formula; case; functional; remark; mean chain tilt from the substrate normal [degrees]
pristine Pt(111); ordered monolayer of the phosphonic acid C6H2F5O3P (R-PO(OH)2 → RPO3H* + ½ H2, R = pentafluorophenyl), areal density 4.28 nm⁻², 2-molecule supercell; rev-vdW-DF2; "this kind of calculation missed its lab check; such tilts were far too large"; 17
pristine (100) face of TiN; ordered monolayer of the thiol C11H25NS (R-SH → RS* + ½ H2, R = 11-aminoundecyl), areal density 3.2 nm⁻², 2-molecule supercell; rev-vdW-DF2; "this kind of calculation missed its lab check; such tilts were far too large"; 56
α-quartz SiO2(0001) surface with a geminal silanol density of 9.7 nm⁻²; ordered monolayer of the aminosilane C15H36N2Si (O-H* + R-SiMe2(NMe2) → O-SiMe2R* + HNMe2, R = 11-aminoundecyl), areal density 2.44 nm⁻², 2-molecule supercell; rev-vdW-DF2; "this kind of calculation missed its lab check; such tilts were far too large"; 58.5
bare Al(111); ordered monolayer of the alkyne C8H6 (R-C≡CH → RCC* + ½ H2, R = phenyl), 4.84 molecules per nm², 2 per cell; rev-vdW-DF2; "this kind of calculation missed its lab check; such tilts were far too large"; 7
pristine Nb(110); ordered monolayer of the phosphonic acid C6H7O3P (R-PO(OH)2 → RPO3H* + ½ H2, R = phenyl), areal density 4.34 nm⁻², 2-molecule supercell; rev-vdW-DF2; "this kind of calculation missed its lab check; such tilts were far too large"; 24.5
uncovered (0001) surface of the hexagonal phase of La2O3; ordered monolayer of the phosphonic acid C18H39O3P (R-PO(OH)2 → RPO3H* + H*, R = octadecyl, H* on a surface anion), areal density 4.99 nm⁻², 2-molecule supercell; rev-vdW-DF2; "this kind of calculation missed its lab check; such tilts were far too large; protons moved, so the layer isn't quite the equation's product; includes a rearrangement of the surface"; 39.5
bare AlN(10-10); ordered monolayer of the sulfonic acid C12H26O3S (R-SO3H → RSO3* + H*, R = dodecyl, H* on a surface anion), 4.32 molecules per nm², 2 per cell; rev-vdW-DF2; "this kind of calculation missed its lab check; such tilts were far too large"; 39.5
pristine Au(111); ordered monolayer of the alkyne C6H10 (R-C≡CH → RCC* + ½ H2, R = butyl), areal density 5.49 nm⁻², 2-molecule supercell; rev-vdW-DF2; "this kind of calculation missed its lab check; such tilts were far too large; without the herringbone reconstruction"; 18.5
hydroxylated rutile SnO2(110), with 4.7 terminal OH and 4.7 bridging OH per nm²; ordered monolayer of the silanetriol C6H8O3Si (O-H* + R-Si(OH)3 → O-Si(OH)2R* + H2O, R = phenyl), areal density 4.66 nm⁻², 2-molecule supercell; rev-vdW-DF2; "this kind of calculation missed its lab check; sensitive to the slab's thickness; such tilts were far too large; the silanes aren't cross-linked; includes a rearrangement of the surface"; 14
pristine Rh(111); ordered monolayer of the alkyne C14H26 (R-C≡CH → RCC* + ½ H2, R = dodecyl), areal density 4.6 nm⁻², 2-molecule supercell; rev-vdW-DF2; "this kind of calculation missed its lab check; such tilts were far too large"; 36.5
(0001)-oriented α-Al2O3 with a hydroxylated surface (15.3 bridging OH sites/nm²); ordered monolayer of the aminosilane C15H35NOSi (O-H* + R-SiMe2(NMe2) → O-SiMe2R* + HNMe2, R = 11-hydroxyundecyl), areal density 3.41 nm⁻², 2-molecule supercell; rev-vdW-DF2; "this kind of calculation missed its lab check; such tilts were far too large"; 51
pristine Ru(0001); ordered monolayer of the carboxylic acid C19H38O2 (R-COOH → RCOO* + ½ H2, R = octadecyl), areal density 4.54 nm⁻², 2-molecule supercell; rev-vdW-DF2; "this kind of calculation missed its lab check; such tilts were far too large"; 38.5
bare NiAl(110); ordered monolayer of the phosphonic acid C12H27O3P (R-PO(OH)2 → RPO3H* + ½ H2, R = dodecyl), 3.46 molecules per nm², 2 per cell; rev-vdW-DF2; "this kind of calculation missed its lab check; such tilts were far too large"; 50.5
(001) face of bare monoclinic HfO2; ordered monolayer of the carboxylic acid C12H24O3 (R-COOH → RCOO* + H*, R = 11-hydroxyundecyl, H* on a surface anion), areal density 2.53 nm⁻², 2-molecule supercell; rev-vdW-DF2; "this kind of calculation missed its lab check; such tilts were far too large; includes a rearrangement of the surface"; 65.5
pristine Cu(100); ordered monolayer of the thiol C11H25NS (R-SH → RS* + ½ H2, R = 11-aminoundecyl), areal density 5.26 nm⁻², 2-molecule supercell; rev-vdW-DF2; "this kind of calculation missed its lab check; without the metal adatoms that real thiolates bind; such tilts were far too large"; 29
bare Ti(0001); ordered monolayer of the amine C4H11N (R-NH2 → RNH2*, R = butyl), 3.85 molecules per nm², 2 per cell; rev-vdW-DF2; "this kind of calculation missed its lab check; r2SCAN+rVV10's magnetism here may be an artefact; such tilts were far too large; without spin, though the layer may be magnetic"; 57.5